Simulation summary

compound; space group; case; theory; remark; result
tetragonal CdMn2Ti; P4/mmm, #123; -; GGA-PBEsol; doubtful; E_form 0.15 eV per atom
La8IrRuZn6; Cmmm; at 1 GPa; PET-OMAD-S (machine-learned potential); -; V/N 23.8 Å³ per atom
orthorhombic AuLiSr2P2; Pmm2, #25; -; PET-MAD-S 1.6 (machine-learned potential); -; V/N 22.9 Å³ per atom
rhombohedral AlB4NP4; R3m, #160; -; HSE; -; computed band gap 0.00 eV